{"compound": "MoPAs", "space_group": "No. 12", "method": "HSE12", "calculated band gap [eV]": 0.00}
{"compound": "MgZrRh", "space_group": "No. 62", "system": "rhodium-site iridium, sublattice concentration 1/8", "method": "BEEF-vdW", "remark": "doubtful: it includes the strain energy of another functional's geometry", "substitution energy [eV]": -0.27}
{"compound": "ZnAl2O4 spinel", "space_group": "Fd-3m", "system": "Pt substituting for Al, 1 in 8", "method": "r2SCAN", "calculated gap between filled and empty levels [eV]": 0.968}
{"compound": "CmPd3", "space_group": "No. 221", "method": "PBEsol", "remark": "not the ground state", "energy of formation [eV/atom]": -0.79}
{"compound": "Ca3Mg8La", "space_group": "No. 160", "system": "neutral interstitial calcium, 48-atom supercell, elemental reference states", "method": "r2SCAN", "remark": "doubtful", "defect formation energy [eV]": 2.38}
{"compound": "Sc3CAs", "space_group": "No. 63", "system": "neutral vacant carbon site, supercell of 30 atoms", "method": "r2SCAN", "mean outward shift of the defect site's first shell of neighbours [Å]": 0.100, "largest shift of a host atom [Å]": 0.168}
{"compound": "TiTaCo2Al4", "space_group": "No. 99", "system": "neutral cobalt-on-aluminum antisite defect (next to 4 Co and 4 Ta), supercell of 32 atoms", "method": "r2SCAN", "density of states within about 0.4 eV of the Fermi level [states/eV per atom]": 0.640, "spin polarisation near the Fermi level [%]": 7.77, "net spin moment of the cell [μB]": 4.395, "largest spin moment on one atom [μB]": 1.680}
{"compound": "KCNS", "space_group": "No. 57", "method": "HSE06@PBE", "calculated band gap [eV]": 5.14}
{"compound": "GdFeO3-type BiRhO3 (001) surface", "system": "d_slab = 8.0 Å", "method": "HSE06", "calculated smallest direct gap [eV]": 1.392}
{"compound": "Ti2MoNi", "space_group": "P4/mmm", "method": "v2-sregTM", "density of states within about 0.2 eV of the Fermi level [states/eV per atom]": 0.927}
{"compound": "Fe2Co3Pt3", "space_group": "No. 47", "system": "iron-site copper, sublattice concentration 1/8", "method": "PBEsol", "substitution energy [eV]": 0.56}
{"compound": "ordered ZrI2.5Cl0.5", "space_group": "No. 38", "system": "iodine-site tellurium (site 2 of 3), 5% Te doping", "method": "r2SCAN+D3(BJ)", "remark": "doubtful", "net spin moment of the cell [μB]": 0.000, "largest spin moment on one atom [μB]": 0.000}
{"compound": "TiAl3Cu12", "space_group": "No. 42", "method": "EAM (force field)", "remark": "doubtful: it relaxed to a cell whose proportions differ from the given one's by over 8%", "shear modulus (Hill average) [GPa]": 27.35, "Young's modulus (Hill average) [GPa]": 75.02, "highest zone-centre vibration of the computed cell [cm⁻¹]": 293.7, "energy of mixing from TiCu3 and AlCu3 in the Pmmn structure [meV/atom]": -2.137, "Poisson's ratio (Hill average)": 0.372, "longitudinal speed of sound in a polycrystal [km/s]": 4.394}
{"compound": "Zr6N5O", "space_group": "No. 12", "method": "HSE06", "energy of formation [eV/atom]": -1.96}
{"compound": "Mg2RuPt9", "space_group": "P4/mmm", "system": "Fe substituting for Ru, 1 in 4", "method": "r2SCAN", "remark": "doubtful: the cells may be in different spin or electronic states, so their differences needn't come from the stated change", "density of states within about 0.4 eV of the Fermi level [states/eV per atom]": 0.768, "net spin moment of the cell [μB]": 8.75}
{"compound": "TiMnPtAl", "space_group": "No. 216", "system": "platinum-site silver, sublattice concentration 1/8", "method": "r2SCAN", "lattice constant a [Å]": 6.029, "mean distance from the doped site to its 8 nearest neighbours [Å]": 2.632, "change in volume per atom [%]": 0.730}